Simulation summary

- Zr(0001) on LiYF4(112) (scheelite structure): r²SCAN+rVV10 with HSE06 band edges n-type barrier height 3.19 eV
- orthorhombic HfCa2GeO6 in Cmc21: r2SCAN net spin moment 0.0 Bohr magnetons per atom
- GaAs1−xSbx (x = 0.9375)/AlAs1−xSbx (x = 0.375) heterojunction on AlAs0.375Sb0.625(001): HSE06 + spin-orbit coupling conduction band lineup (AlAs0.625Sb0.375 measured from GaAs0.0625Sb0.9375) -0.0125 eV, valence band lineup (GaAs0.0625Sb0.9375 measured from AlAs0.625Sb0.375) 0.785 eV, calculated energy gap of GaAs0.0625Sb0.9375 0.638 eV, calculated energy gap of AlAs0.625Sb0.375 1.41 eV
- orthorhombic SrSnO3(101) on orthorhombic BiInO3(110), lattice match 3: r²SCAN+rVV10 interface separation energy 1.49 J m-2, shortest interatomic distance across the interface 2.00 Å, dipole potential step across the interface -0.122 eV
- cubic SrO(100) with a fcc Pd(100) overlayer: r²SCAN+rVV10 with HSE06 band edges (remark: this method failed a lab check: a barrier's change between two metals on one substrate) n-type barrier height 2.45 eV, p-type barrier height 2.32 eV
- hexagonal TaS2(0001) on fluorite-type NiSi2(111): r²SCAN+rVV10 interface separation energy 0.875 J m-2, shortest interatomic distance across the interface 2.39 Å, contact potential difference Φ(TaS2) − Φ(NiSi2) 1.45 eV
- IrGe on InAs(110): r2SCAN interface energy 0.894 J m-2
- tetragonal ZrHf3YCa2LiO12 in P41: G0W0 from r²SCAN (with r²SCAN's spin-orbit coupling added) calculated smallest direct gap from G0W0 with spin-orbit coupling 6.72 eV, calculated G0W0+SOC direct–fundamental gap difference 0.00 eV
- rock-salt MgO(100) on cubic C(100), lattice match 3: r²SCAN+rVV10 shortest interatomic distance across the interface 1.46 Å
- trigonal MgBr2(0001)/hexagonal Si3N4(0001) stack: r²SCAN+rVV10 with HSE06 band edges valence band lineup (MgBr2 measured from Si3N4) -1.70 eV, conduction band lineup (MgBr2 measured from Si3N4) -2.03 eV
- Sr in contact with SiGe(001): r2SCAN interface energy -1.04 J m-2
- WC-type MoP(10-11) on rock-salt MgO(100): r²SCAN+rVV10 (remark: this method failed a lab check: work of separation) interface separation energy 0.827 J m-2
- bcc Nb(110) on cubic ZnS(110): r²SCAN+rVV10 (remark: this method failed a lab check: work of separation) interface separation energy 2.43 J m-2
- trigonal Al3CuNi in P-3m1: r2SCAN ρ_calc 4.82 g/cc, energy relative to competing phases -12 meV/atom, E_coh 4.32 eV per atom, DOS(EF) 0.18 per eV per atom
- tetragonal Sn(100) on cubic BaZrO3(110): r²SCAN+rVV10 shortest interatomic distance across the interface 2.17 Å, dipole potential step across the interface 0.917 eV
- single-layer SnSe on a VS2 electrode: r²SCAN+rVV10 unrelaxed work of separation W_sep 0.418 J m-2, out-of-plane spacing between the 2D layer and the electrode 3.12 Å, WF of the contact 5.68 eV, vacuum level change (sheet-covered minus bare surface) -0.812 eV